Mn_4/α-cristobalite SiO2(101), F coverage 4.9 per nm², energetically preferred flat adsorption geometry; r2SCAN+rVV10 (remark: the flat form isn't level); shortest Mn-Mn distance within the cluster: 2.56 Å; shortest distance to a surface F atom: 2.03 Å; net Bader charge on the cluster: 1.37 e; net Hirshfeld spin moment on the cluster: 0.0 μB; adhesion energy against the free cluster frozen in this shape (positive if bound): 1.44 eV
amorphous Ga2O3, O atom (bonded to 3 Ga; 2.49 Å from the defect) at interstitial H (charge -1; as a hydroxyl; nearest metals Ga at 2.3 Å, Ga at 2.5 Å, Ga at 2.7 Å, Ga at 2.8 Å and Ga at 3.0 Å); LAK on r2SCAN geometries (remark: such values missed their lab check; a learned potential made the glass; metals trap two of the electrons; includes a lasting rearrangement of the glass); quadrupole coupling C_Q of ¹⁷O: 3.99 MHz
amorphous indium zinc oxide with an atomic In:Zn ratio of 1:1, In atom (bonded to 6 O at 2.14 to 2.37 Å), quenched, defect-free, sample ID 6; r²SCAN (remark: such values missed their lab check, which had only other elements; a learned potential made the glass); quadrupole coupling C_Q of ¹¹⁵In: -110 MHz; field-gradient asymmetry η: 0.36
gas-phase dissociative electron attachment e⁻ + BMe2(hfac) → BMe(hfac) + CH3⁻, hfac: hexafluoroacetylacetonato; r2SCAN-D4//ωB97X-D3(BJ) (remark: not checked against measurements); thermochemical threshold energy at 0 K: 1.59 eV